Crystal & Symmetry & Method & Shear modulus [GPa] & Young's modulus [GPa] \\
\hline
CaPbCl$_4$ & C2/m & r2SCAN+rVV10 & 9 & 23 \\
YScSe$_2$ & R3m & r2SCAN+rVV10 & 52 & 130 \\